DFT results

We ran HISS on the Lu_La defect (next to 3 As, 2 Bi and 1 Te) in As3BiLa6Te2 (P-1) (1 in every 18 substituted) and found that its N(E) within ~0.4 eV of E_F is 0.300 states/eV per atom.
We ran r²SCAN on a neutral Y-on-W antisite in Y3WO7 (C2221) (44-atom cell, from the pure elements) and found that its formation energy is -5.51 eV.
We ran r²SCAN on CdSe4Sn3 (R-3m) and found that its formation energy per atom is -0.46 eV per atom.
When AlO6RuSr (P312) is calculated with GGA-PBEsol, the unit-cell parameter a is 5.012 Å, the unit cell dimension c is 5.335 Å, the mass per unit volume is 4.460 g cm⁻³, the mean NN distance is 1.948 Å and the minimum distance between any two atoms is 1.877 Å.